Np2KS4 (No. 10), 237Np Mössbauer spectrum / r²SCAN+rVV10 / average isomer shift relative to NpAl2: 8 mm/s
C6H5N3O3 (P21/c) / r²SCAN+rVV10 / average Bader volume per C atom: 10.2 Å³ / average Bader volume per H atom: 4.4 Å³ / average Bader volume per O atom: 15.7 Å³ / average Bader volume per N atom: 13.7 Å³
Zn2HgLiF8 (No. 65) / r2SCAN / m_e*: 19.00 m_0
AlAu4Mg2Sc (No. 166) / r2SCAN / width of the hyperbolic frequency range: 0.00 eV / absorptive part ε_2 of the interband dielectric function averaged from 800 to 2500 nm: 51
H7IO10S (No. 2) / r²SCAN+rVV10 / ratio of bulk modulus to shear modulus: 1.62 / v_l: 3.13 km/s / transverse sound velocity: 1.82 km/s / Debye sound velocity v_D: 2.02 km/s / characteristic Debye temperature Θ: 281 K / minimum phonon thermal conductivity: 0.82 W/m-K
MgCo4O8 (C2/m) / r²SCAN+U / formation energy: -1.33 eV/atom
W2RuIr5 (Amm2) / r2SCAN / average Bader charge of W: 1.29 e / average Bader charge of Ru: -0.03 e / average Bader charge of Ir: -0.51 e
BaCoP (P4/nmm) / r²SCAN+rVV10 / d ln M/d ln V: 0.80 / inverse volume compressibility: 31.9 GPa
Hf2Ni2AlBi (I-42d) / r2SCAN / number of electrons in occupied 5d states per Hf atom: 3.1 / DOS-weighted average of E − E_VBM over occupied Hf 5d states: -2.07 eV / number of electrons in occupied 3d states per Ni atom: 8.8 / DOS-weighted average of E − E_VBM over occupied Ni 3d states: -2.12 eV / number of electrons in occupied 3p states per Al atom: 2.6 / DOS-weighted average of E − E_VBM over occupied Al 3p states: -2.00 eV
K6SbF12 (No. 148) / r2SCAN / formation energy: -2.66 eV/atom
ordered Ba0.75Ca0.25Te (No. 65) / r²SCAN+rVV10 / average Bader charge of Ba: 1.40 e / average Bader charge of Ca: 1.52 e / average Bader charge of Te: -1.43 e
La3Zn2Ga9 (Immm) / r2SCAN / ε_1 at 633 nm: -3.8 / imaginary part of the dielectric function at 633 nm: 28
MgBi2 (Cmcm) / r²SCAN+rVV10 / L* value: 89 / a* (CIELAB colour): -1 / CIELAB b*: 6 / colour coordinate C* (CIELAB): 6
Al2La5Te2 (No. 64) / r²SCAN+rVV10 / d ln M/d ln V: 2.03 / inverse volume compressibility: 50.2 GPa
Zr3TaV8 (R3m) / r2SCAN / density ρ: 7.26 g/cm^3
C6H4ClCu2N5 (No. 9) / r²SCAN+rVV10 / shear modulus: 19.6 GPa / E-modulus: 50.4 GPa / negative ratio of transverse to axial strain: 0.29 / density ρ: 2.67 g/cm^3 / inverse volume compressibility: 26.5 GPa / elastic anisotropy index Aᵁ: 7.0